## loss of one H atom from adsorbed HCOOH to the Ru(0001) surface, leaving COOH* and H*, at a CO precoverage of 9.8 per nm², 1.02 nm² of surface per periodic cell
RPBE//rev-vdW-DF2 results
remark: not checked against measurements
ΔE_rxn (species adsorbed separately): 0.31 eV

## [Cu(HS)(H2O)] in water, linear, singlet; ligand, in any protonation state: sulfide
ωB97M-V/SMD//B3LYP-D4 with no outer waters results
HOMO level: -8.357 eV
LUMO energy (may be a diffuse state): 0.545 eV
continuum solvation free energy ΔG_solv: -78.6 kJ mol⁻¹
dipole magnitude: 10.26 D

## unsupported 5-cation-layer (111) slab cleaved from ferroelectric o-HfO2 (Pca21), slab at -1.5% equibiaxial strain, polar axis along [001], coverage of 1 OH⁻ (positive face) and 1 H⁺ (negative face) per 44 Å²
one-shot HSE06 on r²SCAN+rVV10 orbitals and geometries results
remark: not checked against measurements; sensitive to the arrangement of H; the k-mesh can miss a band edge
ionisation energy of the positively polarised face: 7.32 eV
ionisation energy I of the surface with negative bound charge: 7.01 eV
electron affinity (positive polarization face): 1.54 eV
electron affinity χ of the negatively poled surface: 1.23 eV
calculated band gap Eg (counting any surface states): 5.78 eV

## the gas-phase reaction ZrCl(OMe)3 → ZrCl(OMe)2 + OMe
a collision-limit estimate on PBE0-D3(BJ) results
remark: not checked against measurements
log10 of an upper bound on the high-pressure rate constant in s⁻¹ at 200 °C: -30.2
log10 of an upper bound on the high-pressure rate constant in s⁻¹ at 300 °C: -21.4
log10 of an upper bound on the high-pressure rate constant in s⁻¹ at 400 °C: -15.2

## one Rh atom on free-standing monolayer 1H-MoS2 with one S vacancy in the top face, under 4% biaxial tensile strain
r²SCAN+rVV10 results
remark: not checked against measurements
through-layer migration barrier for an atom landing on the upper face, relative to its landing site: 2.59 eV
Ea for penetration of the sheet from below, from the landing site: 1.01 eV

## w-Al0.75Sc0.25N:La with La at 12.5% of cation sites, no applied stress, one SQS realization with cell contents Al30Sc12La6N48
r²SCAN+rVV10 results
remark: this method missed its lab check
electromechanical coupling factor kt²: 13.8 %

## Mo(110) with a terrace I coverage of 3.6 nm⁻², etch step *MoI2 + *I → MoI3(g) (the Mo is an adatom, and takes I from the terrace), simulation cell with a 1.12 nm² cross-section parallel to the surface
r²SCAN+rVV10 results
remark: not checked against measurements; a higher saddle may lie on the way; another form of the site takes a further ligand with no barrier
activation energy Ea: 0.21 eV
reverse activation energy from the adsorbed products: 0.31 eV

## ScF3(100) at its fivefold site, reaction Sc* + 3 F* + 3 SiI4(g) → Sc vacancy + ScI3(g) + 3 SiFI3(g) at a top Sc atom (originally bonded to 5 F), 1.62 nm² cell
r²SCAN+rVV10 results
remark: this method missed its lab check on which materials etch; the vacancy's form may be peculiar to r2SCAN+rVV10
overall reaction energy, normalised to the number of atoms removed: 4.31 eV

## a-InGaZnO4 cooled at a rate of 270 × 10¹² K/s, O atom (bonded to 3 In and 1 Zn; 3.87 Å from the defect) at interstitial H (charge -1; as a hydroxyl; nearest metals Ga at 2.4 Å, In at 2.5 Å, Zn at 2.6 Å, In at 2.7 Å and Zn at 2.7 Å)
HSE06 on r²SCAN geometries results
remark: such values missed their lab check; a learned potential made the glass; it may ionize in a larger cell; metals trap two of the electrons, and in HSE06 such forms are almost never as stable as charge +1; includes a lasting rearrangement of the glass
electric quadrupole coupling constant C_Q of the O-17 nucleus: 2.00 MHz

## adsorbate layer of CH3 on CoSi2(111) with Si termination, 1.12 nm² of surface per periodic cell
RPBE//rev-vdW-DF2 results
remark: not checked against measurements; the surface itself rearranges; the thin slab's top layer has slid
average binding energy per adsorbate at 8.1 per nm², with negative meaning bound: -1.95 eV
average binding energy per adsorbate at 9.0 per nm², with negative meaning bound: -1.69 eV
average binding energy per adsorbate at 9.9 per nm², with negative meaning bound: -1.48 eV

## NbNiAs [#62], after r2SCAN structural relaxation, unit cell with b < a < c
r2SCAN results
vF (Fermi-surface average): 4.32 ×10⁵ m/s

## rearranged form of amorphous SiO2 with F, one impact of a neutral 25 eV Cl atom, normal impact, in-plane distance from the aim point 0.56 Å for F (depth 1.4 Å) and 0.92 Å for Si (depth 2.3 Å), sample at 0 K, depths referenced to the topmost host atom, negative outward
r²SCAN molecular dynamics results
remark: the slab is thin for this impact; one trajectory, not a mean; a learned potential made the glass
projectile depth after 0.8 fs: -1.80 Å
projectile depth after 6.2 fs: -1.17 Å
projectile depth after 11.6 fs: -0.55 Å
projectile depth after 17.3 fs: 0.08 Å
projectile depth after 20.3 fs: 0.34 Å
projectile depth after 26 fs: 0.71 Å

## gas-phase ion-pair formation e⁻ + AsH2Ph → AsH2⁻ + Ph⁺ + e⁻
CCSD(T)//ωB97X-D3(BJ) results
remark: not checked against measurements
reaction threshold energy from thermochemistry at 0 K: 10.12 eV

## Ru2Al3 [I4/mmm], N migration by the interstitial mechanism, at the highest saddle for diffusion within the (001) plane, N next to 3 Al and 1 Ru
r2SCAN results
nearest N–Al separation: 1.79 Å
nearest N–Ru separation: 1.97 Å
distance between the N atom and the closest Al site of the perfect lattice: 1.51 Å
site-to-site distance d for the N jump: 1.53 Å

## OH-terminated amorphous Ta2O5 (4.7 OH nm⁻²), reaction Ru(chd)(CO)3 → Ru(chd)(CO)2* + CO (Ru(chd)(CO)3 = tricarbonyl(1,3-cyclohexadiene)ruthenium), cell footprint 1.27 nm²
r²SCAN+rVV10 results
remark: one patch of a glass that a learned potential made; the slab has a lower form
r(Ru–O) for the bond formed, product structure: 2.24 Å

## LaRu2Ge2 [#139], structure optimized with r2SCAN
r2SCAN results
vF (Fermi-surface average): 5.75 ×10⁵ m/s